DFT results

GGA-PBEsol gives Co2PtNi (Pmmm, No. 47) a density of 13.16 g/cm³, a mean distance to the nearest neighbour of 2.430 Å, a lattice constant a of 2.580 Å, a lattice constant b of 3.582 Å, a lattice constant c of 5.077 Å and a mean distance from the Ni site to its 12 nearest neighbours of 2.519 Å.
GGA-PBEsol predicts that Pd3NiAu2 (P4/mmm, No. 123) has a bulk modulus of 195 GPa.